Calculated properties

With HSE06, we obtain for a neutral Ru-on-Zr antisite (11-fold site) in ZrRuSi (Cc) (36-atom cell, from the pure elements) (remark: doubtful: it includes the strain energy of another functional's geometry) an E_form of 2.29 eV.
With HSE06, we obtain for a neutral Se-on-Te antisite in Y2TeSe (P4mm) (32-atom cell, from the pure elements) (remark: doubtful: it includes the strain energy of another functional's geometry) an E_form of -0.87 eV.
Calculations on a neutral V vacancy (site 3 of 7) in V13Pd3 (Amm2) (32-atom cell, Pd-rich) with r²SCAN+SOC (remark: doubtful: it includes the strain energy of another functional's geometry) yield an E_form of 2.84 eV.
With HSE06, we obtain for Te_{i}[0] in ZnCd3STe3 (R3m, #160) (pure-element reservoirs, 32-atom supercell) an E_form of 1.71 eV.
With PET-OMAD-S (machine-learned potential), we obtain for V_{Rh}[0] in YRh2Zn3 intermetallic (P6/mmm, #191) (pure-element reservoirs, 36-atom supercell) an E_form of 1.63 eV.
Calculations on V_{La}[0] (site 1 of 2) in strontium lanthanum oxide (SrLaO) (P-1, #2) (pure-element reservoirs, 36-atom supercell) with PBEsol yield an E_form of 2.39 eV.
With r²SCAN+rVV10, we obtain for Vac_{V}[0] in vanadium nickel silicide (VNi6Si) (P4/mmm, #123) (pure-element reservoirs, 32-atom supercell) (remark: doubtful: it includes the strain energy of another functional's geometry) an E_form of 2.03 eV.
With PBEsol, we obtain for V_{Ba}[0] in Ba2AuAg3Sn4 intermetallic (P-4m2, #115) (pure-element reservoirs, 30-atom supercell) (remark: doubtful: it relaxed to a cell whose proportions differ from the given one's by over 8%) an E_form of 3.71 eV.
With PET-OMat-S (machine-learned potential), we obtain for V_{S}[0] in Y2TeS (P63/mmc, #194) (pure-element reservoirs, 32-atom supercell) an E_form of 4.66 eV.
Calculations on P_{Ga}[0] (site 2 of 3) in Ga3InP3As (R3m, #160) (pure-element reservoirs, 32-atom supercell) with PET-OMAD-S (machine-learned potential) yield an E_form of 2.08 eV.
With LDA, we obtain for V_{In}[0] (site 1 of 3) in indium gallium arsenide (In3Ga5As8) (Pm, #6) (pure-element reservoirs, 32-atom supercell) (remark: doubtful: it includes the strain energy of another functional's geometry) an E_form of 3.21 eV.
Calculations on a neutral Sb-on-Mg antisite in MgCu2SbS4 (I-42m) (32-atom cell, from the pure elements) with r2SCAN yield an E_form of 3.83 eV.
With r2SCAN, we obtain for Vac_{Nb}[0] (site 3 of 3) in tantalum niobium vanadium nitride (TaNb3VN5) (P3m1, #156) (pure-element reservoirs, 40-atom supercell) an E_form of 4.00 eV.
With PET-MAD-S 1.6 (machine-learned potential), we obtain for Al_{Pd}[0] in barium palladium aluminum boride (Ba2Pd6AlB) (C2/m, #12) (pure-element reservoirs, 30-atom supercell) an E_form of 0.49 eV.
With SOGGA, we obtain for V_{Br}[0] (6-fold site) in Rb2GeClBr3 (Immm, #71) (pure-element reservoirs, 35-atom supercell) (remark: doubtful: it includes the strain energy of another functional's geometry) an E_form of 2.97 eV.
With r²SCAN+SOC, we obtain for V_{Zr}[0] (site 2 of 3) in zirconium titanium nickel silicide (Zr3Ti4NiSi8) (Pm, #6) (pure-element reservoirs, 32-atom supercell) (remark: doubtful: it includes the strain energy of another functional's geometry) an E_form of 3.48 eV.